## Pb3Cd3SSe5 (space group P3m1)
TPSS results
remark: doubtful: it includes the strain energy of another functional's geometry
enthalpy of formation: -0.6 eV/atom

## Nb₂Rh₂AlSb (space group I-42d)
rev-vdW-DF2 results
remark: doubtful: it includes the strain energy of another functional's geometry
enthalpy of formation: -0.5 eV/atom